Calculated properties

PBEsol predicts that BaCa2Mg6Sb6 (P-31m) has a volume of 29 Å³ per atom.
SevenNet-0 (machine-learned potential) gives ZrRuIrSi2 (I-4m2) (remark: without LO-TO splitting) a highest zone-center phonon frequency of 482 cm⁻¹.
optB86b-vdW gives monoclinic CsRbH4N2 (Pm) ((001) biaxial strain, ε = +1.5%) a calculated band gap of 2.0 eV.
PBEsol predicts that tetragonal ScRh2PtB (P4/mmm) (keeping the ScRh2NiB lattice) (remark: without LO-TO splitting) has a highest zone-center phonon frequency of 918 cm⁻¹.
TPSS gives cubic W2ZnS4 (Fd-3m) (remark: doubtful: it includes the strain energy of another functional's geometry) a formation energy of -0.2 eV per atom.
rVV10 gives monoclinic BiTeS2 (C2) a density of 5.443 g/cm³, a mean distance to the nearest neighbour of 2.650 Å, a lattice constant a of 17.59 Å, a lattice constant b of 4.295 Å, a lattice constant c of 7.021 Å and a β of the conventional cell of 112.8 °.
r²SCAN+D3(BJ) predicts that tetragonal KNa4CuO2Se (P4/mmm) has a volume of 20 Å³ per atom.
PBEsol predicts that rhombohedral Sn2AsSe (R-3m) (remark: without LO-TO splitting) has a highest zone-center phonon frequency of 146 cm⁻¹.
PBEsol+SOC gives monoclinic Ca2RuPtO6 (C2/m) a net magnetic moment of 0.2 μB per atom.
RPA@r²SCAN predicts that rhombohedral Ti2SnN (R-3m) has a formation energy of -1.1 eV per atom.
r²SCAN gives tetragonal Hf2MnFeRu4 (I4/mmm) (keeping the Ta2MnFeRu4 lattice) (remark: without LO-TO splitting) a highest zone-center phonon frequency of 258 cm⁻¹.
r²SCAN predicts that inverse Heusler Fe2CoGe has a formation energy of -0.1 eV per atom.
PBEsol predicts that tetragonal BeMg3O4 (I-42m) (remark: doubtful) has a hole mass (harmonic mean over directions) of 1.062 m_e.
SevenNet-l3i5 (machine-learned potential) gives trigonal Ti5HfN6 (P-3m1) a volume of 10 Å³ per atom.
PBEsol predicts that trigonal BaBiAsO6 (P312) (remark: doubtful) has a hole mass (harmonic mean over directions) of 4.997 m_e.
r²SCAN gives AgBSeS (Cc) a formation energy of -0.2 eV per atom.